Simulation summary

## orthorhombic ReMoS2Te2 in Imm2, no. 44
DFT (PBEsol) results
DOS within ~0.4 eV of E_F: 0.421 states/eV per atom

## monoclinic Zn4La4SiGe3 in C2, no. 5
DFT (PBEsol) results
DOS within ~0.4 eV of E_F: 0.553 states/eV per atom
G_Hill: 56.25 GPa
VRH-averaged elastic modulus E: 136.4 GPa
Hill-averaged Poisson ratio: 0.212
aggregate compressional wave velocity V_P: 4.811 km/s
transverse sound velocity v_t of the polycrystalline aggregate: 2.907 km/s

## CdCoF5 in Immm, spins alternating (001) planes
DFT-LDA results
DOS within ~0.4 eV of E_F: 0.573 states/eV per atom
maximum local spin moment: 2.891 μ_B

## TaMo3S7Te in P3m1
BEEF-vdW results
DOS within ~0.4 eV of E_F: 0.242 states/eV per atom